Simulation summary

r2SCAN gives a nearest-neighbor C_As–V_As pair in zincblende GaAs (No. 216) (q = +2) (remark: such values missed their lab check; one k-point can split like atoms by about 0.3 eV) a defect-induced change in the 3d binding energy of one arsenic atom 3.4 Å from the center of the defect (initial-state model, relative to the perfect crystal) of 0.52 eV, an As 3d ΔBE (initial state, defective minus perfect crystal, 2-atom average at 4.4 Å from the defect center) of 0.27 eV, an As 3d ΔBE (initial state, defective minus perfect crystal, 4-atom average at 5.2 Å from the defect center) of 0.21 eV, an As 3d ΔBE (initial state, defective minus perfect crystal, 3-atom average at 5.4 Å from the defect center) of 0.60 eV, a defect-induced change in the 3d binding energy of one arsenic atom 5.9 Å from the center of the defect (initial-state model, relative to the perfect crystal) of 0.19 eV and a defect-induced change in the 3d binding energy of one arsenic atom 6.1 Å from the center of the defect (initial-state model, relative to the perfect crystal) of 0.59 eV.